Calculated properties

r2SCAN+rVV10 gives an orthorhombic (Pca2_1) ZrO2(001) ferroelectric capacitor with Ti-terminated TiN(111) electrodes at zero bias (10 cation planes thick, rock-salt TiN strained to fit the film, abrupt single-domain model, polarization counted from cubic fluorite, at the interface that the polarization points away from) (remark: not checked against measurements) an O(film)–Ti(electrode) contacts per unit interface area of 22.5 per nm², a d_min(O_film–Ti_electrode) of 2.08 Å, a mean contact distance between the film's oxygen and the electrode's titanium atoms of 2.15 Å, a Zr(film)–Ti(electrode) contacts per unit interface area of 26.3 per nm², a d_min(Zr_film–Ti_electrode) of 2.92 Å and a mean contact distance between the film's zirconium and the electrode's titanium atoms of 3.46 Å. r2SCAN+rVV10 predicts that a ferroelectric Pca2_1 Hf0.5Zr0.5O2(001) film sandwiched between W(110) electrodes under short-circuit conditions (8 cation planes thick, ordered alloy, bcc W strained to fit the film, abrupt single-domain model, polarization counted from cubic fluorite, with Ti in place of the metal of the electrode's first plane at its top interface, polarized away from the top interface, at the interface that the polarization points away from) (remark: not checked against measurements) has an O(film)–Ti(electrode) contacts per unit interface area of 22.7 per nm², a d_min(O_film–Ti_electrode) of 1.98 Å, a mean contact distance between the film's oxygen and the electrode's titanium atoms of 2.12 Å, a Zr(film)–Ti(electrode) contacts per unit interface area of 15.1 per nm², a d_min(Zr_film–Ti_electrode) of 2.91 Å and a mean contact distance between the film's zirconium and the electrode's titanium atoms of 3.56 Å. r2SCAN+rVV10 predicts that a shorted capacitor of polar (Pca21) Hf0.5Zr0.5O2 (001) on Ti-ended TiN(111) and under Au(111) (8 cation planes thick, ordered alloy, rock-salt TiN and fcc Au strained to fit the film, abrupt single-domain model, polarization counted from cubic fluorite, polarized toward the top interface, at the interface that the polarization points away from) (remark: not checked against measurements; an electrode reconstructed) has an O(film)–Ti(electrode) contacts per unit interface area of 22.7 per nm², a d_min(O_film–Ti_electrode) of 2.06 Å, a mean contact distance between the film's oxygen and the electrode's titanium atoms of 2.14 Å, a Zr(film)–Ti(electrode) contacts per unit interface area of 12.6 per nm², a d_min(Zr_film–Ti_electrode) of 2.98 Å and a mean contact distance between the film's zirconium and the electrode's titanium atoms of 3.46 Å.